We ran r2SCAN+rVV10 on SiB₃ (010) covered by Sr₂Nb₅O₉ (001) (remark: this method failed a lab check: work of separation) and found that its work of separation is 1.59 J m-2.
When CdTe (110) covered by MgAl₂Se₄ (0001) is calculated with r2SCAN+rVV10, the work of separation is 0.15 J m-2, the minimum interfacial distance is 3.68 Å and the interface dipole is -0.10 eV.
We ran r2SCAN+rVV10 on CdCN₂ (011̄2) covered by HoHg (110) (remark: this method failed a lab check: work of separation) and found that its work of separation is 1.93 J m-2.
When Pnma LaRhO3(100) on F-43m GaN(110) is calculated with r2SCAN+rVV10, the work of separation is 2.71 J m-2, the minimum interfacial distance is 1.82 Å and the interface dipole is -0.26 eV.
We ran r2SCAN+rVV10 on BaTe₃ (100) covered by LaAsTe (101) and found that its work of separation is 0.42 J m-2, its minimum interfacial distance is 3.22 Å and its interface dipole is -1.07 eV.
When the OsB₂ (110) (ruthenium diboride type)–Sb (0001) interface is calculated with r2SCAN+rVV10, the work of separation is 1.16 J m-2, the Wad (capped at 2γ_metal) is 0.60 J m-2, the contact angle is 0 degrees and the interfacial distance is 2.17 Å.
We ran r2SCAN+rVV10 on Pna21 ZnCl2(010) on P4/nmm LaCuOS(001) and found that its work of separation is 0.82 J m-2, its minimum interfacial distance is 2.32 Å and its interface dipole is 1.24 eV.
We ran r2SCAN+rVV10 on SrSiO₃ (100) covered by LaN (100) and found that its work of separation is 0.61 J m-2, its minimum interfacial distance is 2.59 Å and its interface dipole is 0.88 eV.
When BiScO₃ (010) covered by Mo (100) is calculated with r2SCAN+rVV10 (remark: this method failed a lab check: work of separation), the work of separation is 3.05 J m-2.
We ran r2SCAN+rVV10 on BaNb₇O₉ (001) covered by CoPt (001) and found that its work of separation is 1.83 J m-2, its minimum interfacial distance is 2.62 Å and its contact potential difference is 2.19 eV.
We ran r2SCAN+rVV10 on Lu₂O₃ (110) covered by NiSi₂ (110) (remark: this method failed a lab check: work of separation) and found that its work of separation is 1.61 J m-2.
We ran r2SCAN+rVV10 on Te (101̄0) covered by Ni₂Si (100) (remark: this method failed a lab check: work of separation) and found that its work of separation is 2.13 J m-2.
When BaS₃ (100) covered by Sr₂Sn (101) is calculated with r2SCAN+rVV10, the work of separation is 2.19 J m-2, the minimum interfacial distance is 2.51 Å and the interface dipole is -0.52 eV.
When Ge₂ON₂ (110) covered by In (110) is calculated with r2SCAN+rVV10 (remark: this method failed a lab check: work of separation), the work of separation is 1.57 J m-2.
When Cs (100) covered by Rh₂P (100) is calculated with r2SCAN+rVV10, the work of separation is 1.25 J m-2, the minimum interfacial distance is 2.88 Å and the contact potential difference is 2.58 eV.
When HgCdTe₂ (100) [zincblende (110)] covered by YZn (100) is calculated with r2SCAN+rVV10 (remark: this method failed a lab check: work of separation), the work of separation is 2.21 J m-2.